{"compound": "Rb2ZrClI4Br", "space_group": "#107", "method": "mBEEF", "remark": "doubtful: the cell and its end members may not have kept one structure", "energy relative to the composition-weighted average of Rb2ZrClBr5 and Rb2ZrClI5 in their I4mm forms [meV per atom]": -4.109}
{"compound": "Rb2ZrClI3Br2", "space_group": "#8", "method": "PBEsol", "remark": "doubtful: the cell and its end members may not have kept one structure", "energy relative to the composition-weighted average of Rb2ZrClBr5 and Rb2ZrClI5 in their I4mm forms [meV per atom]": -5.346}